First-principles data

CeRuSn (C2/m) | HSE | density of states N(E) averaged over approximately EF ± 0.2 eV: 0.366 states/eV per atom
Au2AgIn2Sn (P-4m2), neutral Sn-on-Ag antisite, 24-atom cell | r²SCAN | average nearest-neighbor outward relaxation at the defect site: 0.046 angstrom | maximum atomic displacement in the host lattice: 0.185 angstrom
In2O3 (R-3), (11-20) surface, 5.5 Å film | HSE | calculated band gap: 2.57 eV [expt.: In2O3 (Ia-3): optical gap = 3.75 eV (undoped)]
PdHg (P213) | r²SCAN+D3(BJ)-ATM+SOC (remark: doubtful: it includes the strain energy of another functional's geometry) | E_f: -0.20 eV per atom [expt.: PdHg (P4/mmm): formation enthalpy = -11.3 kcal/mol]